Computed values

At the harmonic transition-state theory on rev-vdW-DF2 level, the reaction BH3* → BH2* + H* on Rh(111) precovered with 1.3 hfac per nm² (1.57 nm² cell, hfac: hexafluoroacetylacetonate) (remark: this method missed its lab check on clean surfaces' barriers; any barrier to entering the layer is left out) shows a log₁₀ of the reaction probability per gas-surface collision at 300 °C, without blocking by the layer of 0.0.
According to harmonic transition-state theory on r2SCAN+rVV10//rev-vdW-DF2, the reaction MoCl5* → MoCl4* + Cl* on Mo(321) precovered with 7.2 CO per nm² (1.11 nm² cell) (remark: the same calculation in rev-vdW-DF2 missed its lab check on clean surfaces' barriers; the layer rearranges into a higher form than its reference, and a lower one may exist; any barrier to entering the layer is left out; may be too fast, as any rise to the separated fragments isn't counted) has a log₁₀ of the reaction probability per gas-surface collision at 300 °C, without blocking by the layer of 0.0.
According to harmonic transition-state theory on optB88-vdW//rev-vdW-DF2, the reaction Ni(EtCp)2* → Ni(cyclo[C(CHCH3)CHCHCHCH])(EtCp)* + H* on Ni/Si-terminated NiSi(111) precovered with 1.3 (EtCp) per nm² (1.54 nm² cell) (remark: the same calculation in rev-vdW-DF2 missed its lab check on clean surfaces' barriers; any barrier to entering the layer is left out) has a log₁₀ of the reaction probability per gas-surface collision at 300 °C, without blocking by the layer of 0.0.
At the harmonic transition-state theory on optB88-vdW//rev-vdW-DF2 level, CoCl2* dissociation to CoCl* + Cl* on the Co/Si termination of CoSi(100), Cl-precovered at 8.5 nm⁻² (1.17 nm² cell) (remark: the same calculation in rev-vdW-DF2 missed its lab check on clean surfaces' barriers; the barrier may be too high, as the path starts above the reactants' lowest state; the surface itself rearranges; the layer rearranges into a higher form than its reference, and a lower one may exist; any barrier to entering the layer is left out; only an estimate, as no saddle converged) shows a log₁₀ of the reaction probability per gas-surface collision at 300 °C, without blocking by the layer of -9.0.
According to harmonic transition-state theory on r2SCAN+rVV10//rev-vdW-DF2, the reaction HCHO* → HCO* + H* on Ir(111) precovered with 1.9 hfac per nm² (1.61 nm² cell, hfac: hexafluoroacetylacetonate) (remark: the same calculation in rev-vdW-DF2 missed its lab check on clean surfaces' barriers; any barrier to entering the layer is left out; the saddle is mainly another motion than the bond's breaking) has a log₁₀ of the reaction probability per gas-surface collision at 300 °C, without blocking by the layer of 0.0.
At the harmonic transition-state theory on RPBE//rev-vdW-DF2 level, the reaction NiCp(NO)* → Ni(cyclo[CCHCHCHCH])(NO)* + H* on Al/Ni-terminated NiAl(110) precovered with 3.0 (Cp) per nm² (1.64 nm² cell) (remark: any barrier to entering the layer is left out; may be too fast, as any rise to the separated fragments isn't counted) shows a log₁₀ of the reaction probability per gas-surface collision at 300 °C, without blocking by the layer of -25.7.
At the harmonic transition-state theory on rev-vdW-DF2 level, the dissociation of SiH2Cl2* into SiH2Cl* and Cl* on the Si-terminated C54 TiSi2(111) surface precovered with 5.9 I atoms/nm² (1.36 nm² cell) (remark: this method missed its lab check on clean surfaces' barriers; the layer has a lower arrangement that the search missed; the surface itself rearranges; counts from the reactant's rearranged layer; the saddle is mainly another motion than the bond's breaking) shows a log₁₀ of the reaction probability per gas-surface collision at 300 °C, without blocking by the layer of -12.3.
At the harmonic transition-state theory on r2SCAN+rVV10//rev-vdW-DF2 level, the HCOOH* → COOH* + H* step on an Ru(0001) slab with 1.9 chd per nm² already adsorbed (1.59 nm² cell, chd: 1,3-cyclohexadiene) (remark: the same calculation in rev-vdW-DF2 missed its lab check on clean surfaces' barriers; any barrier to entering the layer is left out) shows a log₁₀ of the reaction probability per gas-surface collision at 300 °C, without blocking by the layer of 0.0.
According to harmonic transition-state theory on optB88-vdW//rev-vdW-DF2, the reaction Pt(CH3)3(Cp)* → Pt(CH3)2(Cp)* + CH3* on Si-terminated PtSi(011) (axes b < a < c) precovered with 2.5 H per nm² (1.58 nm² cell) (remark: the same calculation in rev-vdW-DF2 missed its lab check on clean surfaces' barriers; any barrier to entering the layer is left out; only an estimate, as no saddle converged; may be too fast, as any rise to the separated fragments isn't counted) has a log₁₀ of the reaction probability per gas-surface collision at 300 °C, without blocking by the layer of -1.1.
At the harmonic transition-state theory on r2SCAN+rVV10//rev-vdW-DF2 level, the reaction Cu(dmap)2* → Cu(CH3N(CH3)CH2C(CH3)O)(dmap)* + H* on Al/Cu-terminated θ-CuAl2(101) (dmap: 1-dimethylamino-2-propoxide) (remark: the same calculation in rev-vdW-DF2 missed its lab check on barriers; the barrier may be far too high, as the path may not begin at the reactant's lowest pose; it probably has a faster way to split) shows a log10 of the reactive uptake coefficient per gas-surface collision at T = 300 °C of 0.0.
According to harmonic transition-state theory on optB88-vdW//rev-vdW-DF2, the reaction Ni(CH2CHCH2)2* → Ni(CH2CHCH2)* + CH2CHCH2* on Ni-terminated δ-Ni2Si(100) (axes b < a < c) precovered with 4.8 I per nm² (1.05 nm² cell) (remark: the same calculation in rev-vdW-DF2 missed its lab check on clean surfaces' barriers; the layer rearranges into a higher form than its reference, and a lower one may exist; may be too fast, as any rise to the separated fragments isn't counted) has a log₁₀ of the reaction probability per gas-surface collision at 300 °C, without blocking by the layer of -1.2.
At the harmonic transition-state theory on r2SCAN+rVV10//rev-vdW-DF2 level, the decomposition of adsorbed WF6 to adsorbed WF5 and adsorbed F on silicon-terminated tetragonal WSi2(112) with 14.5 extra silicon atoms preadsorbed per square nanometer (1.24 nm² cell) (remark: the same calculation in rev-vdW-DF2 missed its lab check on clean surfaces' barriers; the search may have missed a lower arrangement of the layer; the saddle is mainly another motion than the bond's breaking; may be too fast, as any rise to the separated fragments isn't counted) shows a log10 of the reactive uptake coefficient per gas-surface collision at T = 300 °C of 0.0.
At the harmonic transition-state theory on optB88-vdW//rev-vdW-DF2 level, the reaction Sc(N(CH3)2)3* → Sc(N(CH3)2)2* + N(CH3)2* on Al/Sc-terminated Al3Sc(111) precovered with 3.4 N(CH3)2 per nm² (2.03 nm² cell) (remark: the same calculation in rev-vdW-DF2 missed its lab check on clean surfaces' barriers; the layer rearranges into a higher form than its reference, and a lower one may exist; may be too fast, as any rise to the separated fragments isn't counted) shows a log₁₀ of the reaction probability per gas-surface collision at 300 °C, without blocking by the layer of -4.6.
At the harmonic transition-state theory on r2SCAN+rVV10//rev-vdW-DF2 level, the reaction Si3H8* → SiH3SiH2* + SiH3* on Si-terminated NbSi2(10-12) precovered with 3.9 N(CH3)2 per nm² (1.53 nm² cell) (remark: the same calculation in rev-vdW-DF2 missed its lab check on clean surfaces' barriers; the surface itself rearranges; the layer rearranges into a higher form than its reference, and a lower one may exist; any barrier to entering the layer is left out; only an estimate, as no saddle converged) shows a log₁₀ of the reaction probability per gas-surface collision at 300 °C, without blocking by the layer of -8.0.
According to harmonic transition-state theory on rev-vdW-DF2, the reaction Ti(N(CH3)2)2Cl2* → Ti(N(CH3)2)2Cl* + Cl* on Al-terminated γ-TiAl(110) precovered with 7.3 CH3 per nm² (1.37 nm² cell) (remark: this method missed its lab check on clean surfaces' barriers; the barrier may be far too high, as the path may not begin at the reactant's lowest pose; the surface itself rearranges; counts from the reactant's rearranged layer; any barrier to entering the layer is left out; may be too fast, as any rise to the separated fragments isn't counted) has a log₁₀ of the reaction probability per gas-surface collision at 300 °C, without blocking by the layer of -8.9.
At the harmonic transition-state theory on r2SCAN+rVV10//rev-vdW-DF2 level, the reaction AlI3* → AlI2* + I* on Al-terminated Al3Ta(110) precovered with 17.9 Ta per nm² (1.4 nm² cell) (remark: the same calculation in rev-vdW-DF2 missed its lab check on clean surfaces' barriers; may be too fast, as any rise to the separated fragments isn't counted; further bonds break past the saddle) shows a log10 of the reactive uptake coefficient per gas-surface collision at T = 300 °C of 0.0.
At the harmonic transition-state theory on r2SCAN+rVV10//rev-vdW-DF2 level, the decomposition of RhF6* to RhF5* + F* over Al/Rh-terminated RhAl(110) in the presence of coadsorbed C2H5 (4.0 nm⁻²) (1.01 nm² cell) (remark: the same calculation in rev-vdW-DF2 missed its lab check on clean surfaces' barriers; the layer rearranges into a higher form than its reference, and a lower one may exist; any barrier to entering the layer is left out; may be too fast, as any rise to the separated fragments isn't counted) shows a log₁₀ of the reaction probability per gas-surface collision at 300 °C, without blocking by the layer of 0.0.
According to harmonic transition-state theory on RPBE//rev-vdW-DF2, Si2Cl6* → SiCl2SiCl3* + Cl* on F-precovered, Si-terminated TaSi2(10-12) (15.7 F/nm²) (1.53 nm² cell) (remark: the layer has a lower arrangement that the search missed; the barrier may be far too high, as the path may not begin at the reactant's lowest pose; the surface itself rearranges; counts from the reactant's rearranged layer; the top may be too high, as its layer is in a higher form than the reactant's; the search may have missed a lower arrangement of the layer; may include a further rebuilding of the surface; no saddle was found on the path; may be too fast, as any rise to the separated fragments isn't counted) has a log₁₀ of the reaction probability per gas-surface collision at 300 °C, without blocking by the layer of -29.2.